1. isolated slab with 6 metal-atom layers built from bulk P42/nmc Hf0.5Zr0.5O2 in the (101) orientation, indexed on a 3.6 × 3.6 × 5.2 Å cell, Hf and Zr in alternate planes, with 2 H2O taken up on each face, doped with 2 Gd for Hf and 1 O vacancy per 45 Å² cell, dopants in the outermost cation layer at the face with the higher vacuum level before doping: one-shot HSE06 on r²SCAN+rVV10 orbitals and geometries (remark: not checked against measurements) solution energy (taking up bixbyite Gd2O3 and giving off monoclinic HfO2) -0.671 eV per Gd